DFT results

According to LAK on r²SCAN geometries, an O atom (bonded to 1 In, 1 Ga and 1 Zn; 3.95 Å from the defect) at interstitial H (charge +1; as a hydroxyl; nearest metals Ga at 2.3 Å, In at 2.6 Å, In at 2.8 Å, Ga at 3.1 Å and In at 3.2 Å) in amorphous 2:1:1 indium-gallium-zinc oxide (remark: such values missed their lab check; a learned potential made the glass; includes a lasting rearrangement of the glass) has a ¹⁷O C_Q of 5.57 MHz.
At the HSE06 on r²SCAN geometries level, an O atom (bonded to 3 In; 3.93 Å from the defect) at an O vacancy holding one H (charge +1; as H on metal; the missing O was bonded to 1 In and 2 Ga; nearest metals Ga at 1.9 Å, Ga at 2.5 Å, In at 2.6 Å, In at 2.9 Å and Ga at 3.6 Å) in amorphous ternary oxide containing indium and gallium in a mole ratio of 2 to 1 (remark: such values missed their lab check; a learned potential made the glass) shows a ¹⁷O C_Q of 4.22 MHz.
According to DFT (r2SCAN), an O atom (bonded to 1 In, 1 Ga and 1 Zn; 3.13 Å from the defect) at an O vacancy holding two H (charge +2; as one H on metal and a hydroxyl; the missing O was bonded to 1 In, 1 Ga and 1 Zn; nearest metals Ga at 2.1 Å, Zn at 2.2 Å, In at 2.7 Å, Ga at 2.8 Å and Zn at 3.1 Å) in amorphous In-Ga-Zn oxide (In:Ga:Zn = 1:4:1) (remark: such values missed their lab check; a learned potential made the glass) has a ¹⁷O C_Q of 5.59 MHz and an EFG asymmetry parameter η of 0.55.
According to DFT (r2SCAN), an O atom (bonded to 4 Zn at 1.92 to 1.99 Å) in amorphous ternary oxide containing indium and zinc in a mole ratio of 2 to 1 (melt-quench model no. 3, without defects) (remark: such values missed their lab check; a learned potential made the glass; the sign means little, as η is near 1) has a ¹⁷O C_Q of -1.07 MHz and an EFG asymmetry parameter η of 0.95.
At the HSE06 on r²SCAN geometries level, an O atom (bonded to 2 In and 1 Ga; 3.97 Å from the defect) at an O vacancy (charge +2; the missing O was bonded to 4 In; nearest metals In at 2.2 Å, In at 2.5 Å, In at 2.5 Å, In at 2.6 Å and In at 3.1 Å) in amorphous 4:1:1 indium-gallium-zinc oxide (remark: such values missed their lab check; a learned potential made the glass) shows a ¹⁷O C_Q of 5.74 MHz.
According to HSE06 on r²SCAN geometries, an O atom (bonded to 1 In, 1 Ga and 2 Zn; 3.10 Å from the defect) at an O vacancy holding one H (charge -1; as H on metal; the missing O was bonded to 2 In, 1 Ga and 1 Zn; nearest metals In at 1.8 Å, Zn at 1.9 Å, Ga at 2.3 Å, In at 2.6 Å and Zn at 3.0 Å) in InGaZnO$_{4}$ in the amorphous phase (remark: such values missed their lab check; a learned potential made the glass; it may ionize in a larger cell; metals trap two of the electrons, and in HSE06 such forms are almost never as stable as charge +1; the sign means little, as η is near 1) has a ¹⁷O C_Q of -2.28 MHz.
According to DFT (r2SCAN), an O atom (bonded to 1 In, 1 Ga and 2 Zn; 3.24 Å from the defect) at an O vacancy (charge 0; the missing O was bonded to 2 In and 1 Zn; nearest metals In at 1.7 Å, In at 2.2 Å, Zn at 2.4 Å, In at 3.0 Å and In at 3.1 Å) in amorphous 2:1:3 indium-gallium-zinc oxide (remark: such values missed their lab check; a learned potential made the glass; the sign means little, as η is near 1) has a ¹⁷O C_Q of -2.05 MHz and an EFG asymmetry parameter η of 0.96.
According to DFT (r2SCAN), an O atom (bonded to 2 Ga and 1 Zn; 3.51 Å from the defect) at an O vacancy (charge 0; the missing O was bonded to 3 Ga and 1 Zn; nearest metals Ga at 1.6 Å, Ga at 1.7 Å, Ga at 2.1 Å, Zn at 2.4 Å and Ga at 3.1 Å) in amorphous Ga-Zn oxide (Ga:Zn = 1:2) (remark: such values missed their lab check; a learned potential made the glass) has a ¹⁷O C_Q of 5.59 MHz and an EFG asymmetry parameter η of 0.88.
At the HSE06 on r²SCAN geometries level, an O atom (bonded to 1 In and 2 Ga at 1.83 to 2.08 Å) in amorphous 1:2:1 indium-gallium-zinc oxide (melt-quench model no. 6, without defects) (remark: such values missed their lab check; a learned potential made the glass) shows a ¹⁷O C_Q of 5.15 MHz.
At the LAK on r²SCAN geometries level, an O atom (bonded to 3 Ga; 2.99 Å from the defect) at an O vacancy (charge 0; the missing O was bonded to 3 Ga; nearest metals Ga at 1.4 Å, Ga at 1.5 Å, Ga at 2.8 Å, Ga at 3.4 Å and Ga at 3.6 Å) in amorphous ternary oxide containing gallium and zinc in a mole ratio of 2 to 1 (remark: such values missed their lab check; a learned potential made the glass; includes a lasting rearrangement of the glass) shows a ¹⁷O C_Q of 6.13 MHz.
At the LAK on r²SCAN geometries level, an O atom (neighbours Ga at 1.82 Å (which has 3 O), Ga at 1.91 Å (4 O), Zn at 1.96 Å (4 O); 2.69 Å from the defect) at an O vacancy with one H 2.2 Å away (charge -1; as H on metal; the missing O was bonded to 3 Ga; the metals nearest to the vacant site are Ga at 1.6 Å, Ga at 1.6 Å, Ga at 2.5 Å, Ga at 3.2 Å and Ga at 3.3 Å) in amorphous 1:3:2 indium-gallium-zinc oxide (remark: such values missed their lab check; a learned potential made the glass; metals trap two of the electrons, and in HSE06 such forms are almost never as stable as charge +1) shows a ¹⁷O C_Q of 3.60 MHz and an EFG asymmetry parameter η of 0.44.
According to LAK on r²SCAN geometries, an O atom (bonded to 3 Ga; 3.89 Å from the defect) at interstitial H (charge -1; as a hydroxyl; nearest metals Zn at 2.5 Å, Ga at 2.5 Å, Ga at 2.5 Å, Ga at 2.6 Å and Ga at 2.8 Å) in amorphous Ga-Zn oxide (Ga:Zn = 5:1) (remark: such values missed their lab check; a learned potential made the glass; metals trap two of the electrons; includes a lasting rearrangement of the glass) has a ¹⁷O C_Q of 5.61 MHz.